Computed values

Task: estimate the r²SCAN result for a defect pair of oxygen at an interstitial site and a magnesium atom occupying a silicon lattice site in 4H-SiC (4H polytype, charge -2, C1 symmetry, atom: the defect's O, with 1 C, 1 Si and 1 Mg as neighbours).
Answer: single-atom (Einstein) wavenumber (stiffest axis, with all other atoms held) 998 cm-1, single-atom (Einstein) wavenumber (middle axis, with all other atoms held) 607 cm-1 and single-atom (Einstein) wavenumber (softest axis, with all other atoms held) 219 cm-1